Formula & Case & Method & Remark & E$_v$ of the slab's upper half relative to E$_{vac}$ [eV] & Conduction band edge of the slab's upper half on the absolute (vacuum) scale [eV] \\
\hline
GaAs(110) surface carrying 17.7 adsorbed oxygen atoms per nm², with no adsorbates beforehand & lateral cell area of 1.35 nm² & HSE06//r²SCAN+rVV10 & a rebuilt layer, which a real surface needn't reach; r2SCAN+rVV10 missed its lab check on level shifts & -6.17 & -3.71 \\